DFT results

Bi4(P2Se6)3 (P-1), (-111) surface, ending in 6 Se over Se, from the bulk band edges; DFT-HSE06; ionization potential 6.19 eV
C2Na2Pt (10-10) (P-3m1), top layer Na, then PtC2, from the bulk band edges; DFT-HSE06; ionization potential 3.38 eV
diselenium pentoxide (100) (P2_1/c), top layer 2 O, then 3 O, from the bulk band edges; r²SCAN+rVV10; ionization potential 8.50 eV
Al4MnSe8Zn (110) (P-4), top layer ZnAlSe2 (out of ZnMnAl2Se4), then Al2Se4, from the bulk band edges; r²SCAN+rVV10; ionization potential 6.55 eV